{"compound": "layered hexagonal GaN alloyed with Sc (50% of the cation sublattice), flat layers imposed", "system": "Ga₂₄Sc₂₄N₄₈ SQS supercell, one configuration, coherent with wurtzite (0001) at +2% biaxial strain", "method": "PBEsol", "remark": "not checked against measurements", "lattice parameter a [Å]": 3.448, "unit-cell edge c [Å]": 4.583}